Calculated properties

Q: What does DFT-PBE give for zinc-blende BN ((001)-plane biaxial strain: -2.4%)?
A: The density is 3.598 g/cm³, the mean distance to the nearest neighbour is 1.550 Å, the shortest distance from N to its first shell of neighbours is 1.550 Å, the longest distance from N to its first shell of neighbours is 1.550 Å and the strain normal to the (001) plane is 1.022 %.
In the lab, unstrained BN (c-BN, diamond-like, F-43m) shows a density of 3.43 g/cm³.

Q: What does PET-OMAD-S (machine-learned potential) give for Ca₂Sb in I4/mmm, tetragonal?
A: The elastic constant C44 is 23.35 GPa, the Poisson's ratio (Hill average) is 0.201, the longitudinal speed of sound in a polycrystal is 4.409 km/s, the transverse speed of sound in a polycrystal is 2.696 km/s and the elastic Debye temperature is 283.9 K.

Task: estimate the DFT-PBEsol result for TaReS4 in P-6m2.
Answer: density of states within about 0.2 eV of the Fermi level 0.697 states/eV per atom and largest spin moment on one atom 0.000 μB

Task: estimate the SevenNet-0 (machine-learned potential) result for Cs3CoF6 in Fm-3m (remark: not the ground state; without LO-TO splitting).
Answer: highest zone-center phonon 350 cm⁻¹

Q: What does DFT-PBEsol give for Al₄As₃Sb in Cm, monoclinic (remark: doubtful)?
A: The electron effective mass is 0.32 electron masses.

Task: estimate the PET-OMAD-S (machine-learned potential) result for rhombohedral KNbO₃ in R3m, rhombohedral ((0001)-plane biaxial strain: +0.8%).
Answer: energy relative to the unstrained cell 1.403 meV/atom and mean in-plane stress, positive in tension 2.124 GPa

Task: estimate the DFT-PBEsol result for rutile MgF₂ in P4₂/mnm, tetragonal.
Answer: energy relative to the Pa-3 structure -54.12 meV/atom

Task: estimate the DFT (r2SCAN) result for fluorite-type LaH₂.
Answer: density 5.145 g/cm³, mean distance to the nearest neighbour 2.454 Å, lattice constant a 5.666 Å and mean distance from the La site to its 8 nearest neighbours 2.454 Å
In experiments on it, the density is 5.14 g/cm³ (fcc) and a = 5.666 Å (fluorite, 298 K).

Q: What does DFT-PBE give for Li₄GeSiP₄ in Amm2, orthorhombic (remark: doubtful: it includes the strain energy of another functional's geometry)?
A: The formation energy is -0.15 eV per atom.

Q: What does DFT-PBEsol give for PtNiGe2 in P21/c (-3.6% uniaxial strain along [001])?
A: The lattice constant a is 7.244 Å, the lattice constant b is 5.996 Å, the lattice constant c is 5.354 Å, the density is 11.40 g/cm³, the mean distance to the nearest neighbour is 2.376 Å and the shortest distance from Ni to its first shell of neighbours is 2.345 Å.

Q: What does DFT-PBE give for YFeB₄ in Pbam, orthorhombic?
A: The formation energy is -0.62 eV per atom.

Task: estimate the DFT-PBEsol result for SnO₂ in P3₁21, trigonal.
Answer: lowest optical phonon at the zone centre (negative if imaginary) 96.36 cm⁻¹, mean electronic relative permittivity 3.956 and long-wavelength refractive index (mean over directions) 1.989
Experimentally, SnO2 (P42/mnm) has a refractive index of 2 (mean index). Experimentally, SnO2 (rutile, P42/mnm) has an electronic permittivity of 4 (directional average).

Task: estimate the MACE-MPA-0 (machine-learned potential) result for Pb₃CdSe₂Te₂ in R3m, rhombohedral (strained +1.5% in shear between [112̄0] and [11̄00]).
Answer: energy relative to the unstrained cell 0.266 meV/atom and shear stress 0.180 GPa

Task: estimate the WC result for ZnHgSeTe in R3m (on the lattice of CdHgSeTe).
Answer: computed band gap 0.00 eV

Task: estimate the DFT-PBEsol result for Sr₂ZrRuO₆ in I4/m, tetragonal.
Answer: density of states within about 0.2 eV of the Fermi level 0.258 states/eV per atom, spin polarisation near the Fermi level -94.19 % and largest spin moment on one atom 1.063 μB

Task: estimate the MEAM (force field) result for PdNi₆ in Immm, orthorhombic ((010)-plane biaxial strain: +0.8%).
Answer: energy relative to the unstrained cell 0.937 meV/atom and mean in-plane stress, positive in tension 1.601 GPa